DFT results

According to r2SCAN, KTlIn2Cl4 (space group P2/m) (remark: without LO-TO splitting) has a maximum zone-center phonon frequency (no LO-TO splitting) of 153 1/cm.

At the PET-OMAD-S (machine-learned potential) level, Y4Ir7Ge6 (space group Im-3m) (remark: without LO-TO splitting) shows a maximum zone-center phonon frequency (no LO-TO splitting) of 250 1/cm.

At the HSE06 level, CaAgAs2 (space group P4/nmm) (remark: doubtful: it relaxed to a cell whose proportions differ from the given one's by over 8%; without LO-TO splitting) shows a maximum zone-center phonon frequency (no LO-TO splitting) of 180 1/cm.

At the PBEsol level, Mn2CoAl3 (space group P4/mmm) (remark: without LO-TO splitting) shows a maximum zone-center phonon frequency (no LO-TO splitting) of 377 1/cm.

According to SevenNet-l3i5 (machine-learned potential), Hf3Zr3FeBi2 (space group P-62m) (remark: without LO-TO splitting) has a maximum zone-center phonon frequency (no LO-TO splitting) of 195 1/cm.

According to MACE-MPA-0 (machine-learned potential), Mg3Y2O6 (space group R3m) (remark: without LO-TO splitting) has a maximum zone-center phonon frequency (no LO-TO splitting) of 620 1/cm.

At the PBEsol level, MoNi5Si6 (space group P4mm) (remark: without LO-TO splitting) shows a maximum zone-center phonon frequency (no LO-TO splitting) of 430 1/cm.

At the rVV10 level, CFN (space group Pmmn) (1.5 GPa) (remark: without LO-TO splitting) shows a maximum zone-center phonon frequency (no LO-TO splitting) of 2279 1/cm.

According to r2SCAN, Co2PtNi (space group Pmmm) (remark: without LO-TO splitting) has a maximum zone-center phonon frequency (no LO-TO splitting) of 251 1/cm.

According to PET-OMat-S (machine-learned potential), YSc2GaN4 (space group Cm) (remark: without LO-TO splitting) has a maximum zone-center phonon frequency (no LO-TO splitting) of 614 1/cm.

At the rVV10 level, TiMoS3Se (space group R3m) (remark: without LO-TO splitting) shows a maximum zone-center phonon frequency (no LO-TO splitting) of 397 1/cm.

According to PET-OMAD-S (machine-learned potential), Ta5Pb2C3 (space group R-3m) (remark: without LO-TO splitting) has a maximum zone-center phonon frequency (no LO-TO splitting) of 656 1/cm.

According to PET-OMAD-S (machine-learned potential), Sc4Li4Te7Se (space group R3m) (remark: without LO-TO splitting) has a maximum zone-center phonon frequency (no LO-TO splitting) of 277 1/cm.

At the PET-OMat-S+D3(BJ) (machine-learned potential) level, C6H2Br2N2O (space group P212121) (at 2 GPa) (remark: without LO-TO splitting) shows a maximum zone-center phonon frequency (no LO-TO splitting) of 3179 1/cm.

At the PET-OMAD-S (machine-learned potential) level, Cu2CdGeSe2Te2 (space group Fmm2) (remark: without LO-TO splitting) shows a maximum zone-center phonon frequency (no LO-TO splitting) of 236 1/cm.

According to rVV10, C14H22CuN4 (space group P-1) (0.5 GPa) (remark: doubtful: the cell isn't fully relaxed; without LO-TO splitting) has a maximum zone-center phonon frequency (no LO-TO splitting) of 3408 1/cm.

At the PET-OMat-S (machine-learned potential) level, Cu4P6N12O (space group I-43m) (remark: without LO-TO splitting) shows a maximum zone-center phonon frequency (no LO-TO splitting) of 1041 1/cm.

At the PBEsol level, Mg2GaAl2 (space group P2/m) (remark: without LO-TO splitting) shows a maximum zone-center phonon frequency (no LO-TO splitting) of 354 1/cm.

According to PET-MAD-S 1.6 (machine-learned potential), NbZn2Ge (space group P4/mmm) (remark: without LO-TO splitting) has a maximum zone-center phonon frequency (no LO-TO splitting) of 237 1/cm.

According to PET-OMat-S (machine-learned potential), NiLu2S4 (space group Fd-3m) (remark: not the ground state; without LO-TO splitting) has a maximum zone-center phonon frequency (no LO-TO splitting) of 312 1/cm.

According to PBEsol, MnPt5Sb (space group P4/mmm) (remark: without LO-TO splitting) has a maximum zone-center phonon frequency (no LO-TO splitting) of 211 1/cm.

According to rVV10, C8H6BrN3O2 (space group P-1) (remark: without LO-TO splitting) has a maximum zone-center phonon frequency (no LO-TO splitting) of 3105 1/cm.

According to PBEsol, Fe2PtPdNi4 (space group P4/mmm) (remark: without LO-TO splitting) has a maximum zone-center phonon frequency (no LO-TO splitting) of 257 1/cm.

At the HSE06 level, CuPtAgAl (space group F-43m) (remark: without LO-TO splitting) shows a maximum zone-center phonon frequency (no LO-TO splitting) of 219 1/cm.